[HISS] As substituting for Ga near the interface between Al₂O₃ and As-terminated In₀.₅Ga₀.₅As(001), 5.4 Å into In₀.₅Ga₀.₅As from interface 2, lower As-terminated (001) In₀.₅Ga₀.₅As against Al₂O₃, site bonded to 4 As (remark: one site in one model; shallow levels aren't counted): equilibrium charge state with EF = E_VBM of In₀.₅Ga₀.₅As = 2 e, favored charge state under n-type-limit conditions, EF = EC of In₀.₅Ga₀.₅As = 0.00 e